Computed values

compound & space group & system & theory & result \\
\hline
Gd5Au2Sb (gadolinium gold antimonide) & #140 & (0 0 1) face, terminated by a half layer of Sb, with 2 Gd beneath & DFT-r2SCAN & μ_loc (topmost Gd atoms) 7.29 Bohr magnetons \\
FeSnF6 (iron tin fluoride) & #2 & (1 0 1) face, F-terminated, with 2 F beneath & r2SCAN+U & μ_loc (topmost Fe atoms) 3.42 Bohr magnetons \\
MnSn2NbO8 (manganese tin niobium oxide) & #65 & (0 1 0) face, terminated by 2 O, with MnSn2NbO4 beneath & r2SCAN+U & μ_loc (topmost Mn atoms) 3.55 Bohr magnetons \\
copper molybdate-III & #2 & (1 1 1) face, terminated by 2 O, with O beneath & DFT-r2SCAN & μ_loc (topmost Cu atoms) 0.65 Bohr magnetons \\